| compound | case | method | remark | result |
|---|---|---|---|---|
| Ru(0001) surface step NH<sub>3</sub>(a) → NH<sub>2</sub>(a) + H(a) (1.9 MeCp/nm² preadsorbed) | supercell area of 1.59 nm² | harmonic transition-state theory on RPBE//rev-vdW-DF2 | any barrier to entering the layer is left out | decadic logarithm of the reactive sticking coefficient at 300 °C in the absence of blocking by the layer -9.0 |
| decomposition of SiH<sub>2</sub>I<sub>2</sub>* into SiH<sub>2</sub>I* and I* over Si-terminated C54 TiSi<sub>2</sub>(111) with CH<sub>3</sub>CH(CH<sub>3</sub>)O preadsorbed at 4.4 × 10¹⁴ cm⁻² | supercell area of 1.36 nm² | harmonic transition-state theory on optB88-vdW//rev-vdW-DF2 | the same calculation in rev-vdW-DF2 missed its lab check on clean surfaces' barriers; the layer has a lower arrangement that the search missed; the surface itself rearranges; counts from the reactant's rearranged layer; the top may be too high, as its layer is in a higher form than the reactant's; the search may have missed a lower arrangement of the layer; getting through the layer probably has a higher barrier; no saddle, and the path may rise further | decadic logarithm of the reactive sticking coefficient at 300 °C in the absence of blocking by the layer -11.7 |
| reaction SiH<sub>3</sub>N(CH<sub>3</sub>)<sub>2</sub>* → SiH<sub>2</sub>N(CH<sub>3</sub>)<sub>2</sub>* + H* on Si-terminated PtSi(011) (axes b < a < c) precovered with 5.1 F per nm² | supercell area of 1.58 nm² | harmonic transition-state theory on rev-vdW-DF2 | this method missed its lab check on clean surfaces' barriers; the surface itself rearranges; the layer rearranges into a higher form than its reference, and a lower one may exist; any barrier to entering the layer is left out; DFT didn't follow the whole path; may be too fast, as any rise to the separated fragments isn't counted | decadic logarithm of the reactive sticking coefficient at 300 °C in the absence of blocking by the layer -3.6 |
| dissociation of adsorbed MoI<sub>4</sub> into adsorbed MoI<sub>3</sub> and I on CH<sub>3</sub>-precovered Mo(110) (7.1 CH<sub>3</sub> per nm²) | supercell area of 1.12 nm² | harmonic transition-state theory on rev-vdW-DF2 | this method missed its lab check on clean surfaces' barriers; the layer rearranges into a higher form than its reference, and a lower one may exist; may be too fast, as any rise to the separated fragments isn't counted | decadic logarithm of the reactive sticking coefficient at 300 °C in the absence of blocking by the layer -1.2 |
| Si<sub>2</sub>Cl<sub>6</sub>* → SiCl<sub>2</sub>SiCl<sub>3</sub>* + Cl* step on Si-terminated NbSi<sub>2</sub>(10-12) at a CH<sub>3</sub> precoverage of 6.5 nm⁻² | supercell area of 1.53 nm² | harmonic transition-state theory on RPBE//rev-vdW-DF2 | the surface itself rearranges; the layer rearranges into a higher form than its reference, and a lower one may exist; may include a further rebuilding of the surface; any barrier to entering the layer is left out; no saddle, and the path may rise further; may be too fast, as any rise to the separated fragments isn't counted | decadic logarithm of the reactive sticking coefficient at 300 °C in the absence of blocking by the layer -36.0 |
| the reaction SiH2I2* → SiH2I* + I* on Si-terminated tetragonal MoSi2(112) precovered with 5.6 I per nm² | 1.24 nm² cell | harmonic transition-state theory on optB88-vdW//rev-vdW-DF2 | the same calculation in rev-vdW-DF2 missed its lab check on clean surfaces' barriers; the barrier may be far too high, as the path may not begin at the reactant's lowest pose; the surface itself rearranges; the layer rearranges into a higher form than its reference, and a lower one may exist; the search may have missed a lower arrangement of the layer | decadic logarithm of the reactive sticking coefficient at 300 °C in the absence of blocking by the layer -11.5 |
| reaction Co(EtCp)2* → Co(EtCp)* + (EtCp)* on Si-terminated CoSi2(111) precovered with 4.7 I per nm² | supercell area of 1.49 nm² | harmonic transition-state theory on r²SCAN+rVV10//rev-vdW-DF2 | the same calculation in rev-vdW-DF2 missed its lab check on clean surfaces' barriers; DFT didn't follow the whole path; may be too fast, as any rise to the separated fragments isn't counted | decadic logarithm of the reactive sticking coefficient at 300 °C in the absence of blocking by the layer -11.9 |
| reaction Cu(hfac)(cod)* → Cu(cod)* + hfac* on Al-terminated θ-CuAl2(001) precovered with 15.9 Al per nm² | 1.83 nm² cell, cod: 1,5-cyclooctadiene, hfac: hexafluoroacetylacetonate | harmonic transition-state theory on RPBE//rev-vdW-DF2 | the saddle has no imaginary mode on a rigid slab; may be too fast, as any rise to the separated fragments isn't counted | log10 of the reaction probability per incident gas molecule at 300 °C -0.6 |
| reaction SiH<sub>3</sub>N(CH<sub>3</sub>)<sub>2</sub>* → SiH<sub>2</sub>N(CH<sub>3</sub>)<sub>2</sub>* + H* on Si-terminated tetragonal WSi<sub>2</sub>(112) precovered with 9.6 CO per nm² | supercell area of 1.24 nm² | harmonic transition-state theory on RPBE//rev-vdW-DF2 | the layer has a lower arrangement that the search missed; the barrier may be far too high, as the path may not begin at the reactant's lowest pose; the saddle has no imaginary mode on a rigid slab; the surface itself rearranges; counts from the reactant's rearranged layer; the search may have missed a lower arrangement of the layer; may include a further rebuilding of the surface; the layer is metastable; any barrier to entering the layer is left out; may be too fast, as any rise to the separated fragments isn't counted | decadic logarithm of the reactive sticking coefficient at 300 °C in the absence of blocking by the layer -13.7 |
| reaction Si3H8* → SiH3SiH2* + SiH3* on Ru/Si-terminated CsCl-type RuSi(110) precovered with 2.1 tmm per nm² | 0.97 nm² cell, tmm: trimethylenemethane | harmonic transition-state theory on RPBE//rev-vdW-DF2 | the barrier may be far too high, as the path may not begin at the reactant's lowest pose; the layer rearranges into a higher form than its reference, and a lower one may exist | decadic logarithm of the reactive sticking coefficient at 300 °C in the absence of blocking by the layer -7.2 |
| reaction Ir(C2H4)2(acac)* → Ir(CH3C(O)CC(CH3)O)(C2H4)2* + H* on Ir(211) precovered with 1.6 acac per nm² | 1.82 nm² cell, acac: acetylacetonate | harmonic transition-state theory on RPBE//rev-vdW-DF2 | the layer has a lower arrangement that the search missed; the layer rearranges into a higher form than its reference, and a lower one may exist; the search may have missed a lower arrangement of the layer; may be too fast, as any rise to the separated fragments isn't counted | decadic logarithm of the reactive sticking coefficient at 300 °C in the absence of blocking by the layer -19.9 |
| Si<sub>2</sub>H<sub>6</sub>* → SiH<sub>3</sub>SiH<sub>2</sub>* + H* step on Si-terminated NiSi<sub>2</sub>(111) at a CO precoverage of 7.8 nm⁻² | supercell area of 1.15 nm² | harmonic transition-state theory on optB88-vdW//rev-vdW-DF2 | the same calculation in rev-vdW-DF2 missed its lab check on clean surfaces' barriers; the layer has a lower arrangement that the search missed; the surface itself rearranges; counts from the reactant's rearranged layer; the top may be too high, as its layer is in a higher form than the reactant's; the layer is metastable; any barrier to entering the layer is left out; only an estimate, as no saddle converged | decadic logarithm of the reactive sticking coefficient at 300 °C in the absence of blocking by the layer -3.1 |